Calculated properties

Within r²SCAN+rVV10, C13H20O6S (space group #2) is found to have an occupation n_2p per C atom of 2.8, a centre of gravity of the occupied C 2p states with respect to the top of the valence band of -4.57 eV, an occupation n_1s per H atom of 0.7, a centre of gravity of the occupied H 1s states with respect to the top of the valence band of -4.99 eV, an occupation n_2p per O atom of 4.7 and a centre of gravity of the occupied O 2p states with respect to the top of the valence band of -3.43 eV. La3PtSi3 (space group #12) was studied in r2SCAN, where its occupation n_5d per La atom equals 2.2, its centroid of the occupied La 5d PDOS (EF = 0) equals -2.22 eV, its occupation n_4f per La atom equals 0.2, its centroid of the occupied La 4f PDOS (EF = 0) equals -1.80 eV, its occupation n_5d per Pt atom equals 8.9 and its centroid of the occupied Pt 5d PDOS (EF = 0) equals -3.69 eV. CaMg2PtAl3Ge2 (space group #38) was studied in r2SCAN, where its occupation n_4p per Ge atom equals 3.7 and its centroid of the occupied Ge 4p PDOS (EF = 0) equals -2.59 eV. Within r2SCAN, Ti2Pt3Cu4 (space group #12) is found to have an occupation n_3d per Ti atom of 2.9, a centroid of the occupied Ti 3d PDOS (EF = 0) of -2.84 eV, an occupation n_5d per Pt atom of 9.0, a centroid of the occupied Pt 5d PDOS (EF = 0) of -4.01 eV, an occupation n_3d per Cu atom of 9.7 and a centroid of the occupied Cu 3d PDOS (EF = 0) of -3.17 eV. Within r2SCAN, CaY2Ag3 (space group P4/mmm) is found to have an occupation n_4d per Y atom of 2.2, a centroid of the occupied Y 4d PDOS (EF = 0) of -1.86 eV, an occupation n_4d per Ag atom of 9.8 and a centroid of the occupied Ag 4d PDOS (EF = 0) of -5.15 eV. Ta2Cr3Ga (space group #166) was studied in r2SCAN, where its occupation n_4p per Ga atom equals 2.5 and its centroid of the occupied Ga 4p PDOS (EF = 0) equals -3.50 eV. HoMn2O5 (space group #55) was studied in r²SCAN+U, where its occupation n_5d per Ho atom equals 1.1, its centre of gravity of the occupied Ho 5d states with respect to the top of the valence band equals -3.73 eV, its occupation n_3d per Mn atom equals 4.8, its centre of gravity of the occupied Mn 3d states with respect to the top of the valence band equals -3.88 eV, its occupation n_2p per O atom equals 5.0 and its centre of gravity of the occupied O 2p states with respect to the top of the valence band equals -3.25 eV. Within r2SCAN, Ir2ZnSi (space group #225) is found to have an occupation n_5d per Ir atom of 8.3, a centroid of the occupied Ir 5d PDOS (EF = 0) of -4.22 eV, an occupation n_3d per Zn atom of 10, a centroid of the occupied Zn 3d PDOS (EF = 0) of -8.38 eV, an occupation n_3p per Si atom of 2.9 and a centroid of the occupied Si 3p PDOS (EF = 0) of -6.38 eV. CuS2 (copper disulphide) (space group #166) was studied in r2SCAN, where its occupation n_3d per Cu atom equals 9.6, its centroid of the occupied Cu 3d PDOS (EF = 0) equals -2.79 eV, its occupation n_3p per S atom equals 4.4 and its centroid of the occupied S 3p PDOS (EF = 0) equals -4.51 eV. KCdB3O6 (space group #15) was studied in r2SCAN, where its occupation n_2p per O atom equals 5.0 and its centre of gravity of the occupied O 2p states with respect to the top of the valence band equals -2.87 eV. CaTi2Al20 (space group #227) was studied in r2SCAN, where its occupation n_3d per Ti atom equals 3.4, its centroid of the occupied Ti 3d PDOS (EF = 0) equals -1.98 eV, its occupation n_3p per Al atom equals 2.1 and its centroid of the occupied Al 3p PDOS (EF = 0) equals -3.99 eV. Within r2SCAN, Gd5YN6 (space group C2/m) is found to have an occupation n_2p per N atom of 4.1 and a centroid of the occupied N 2p PDOS (EF = 0) of -2.08 eV.